First-principles data

Formula & Symmetry & Theory & Result \\
\hline
ZrRu3O8 & Immm, No. 71 & r2SCAN & mean atomic volume 11.2 Å^3/atom \\
Sc2Mg2Pd & I4/mmm, No. 139 & r2SCAN & mean atomic volume 21.1 Å^3/atom \\
gold(III) iodide & P2_1/c, No. 14 & HSE06 & theoretical lowest direct bandgap 1.29 eV; bandgap calculated with spin–orbit coupling (SOC) 0.57 eV \\
perovskite barium tin oxide & - & RPA on RPBE's orbitals, for r2SCAN+rVV10's lowest face & γ_RPA 1.34 J/m^2 \\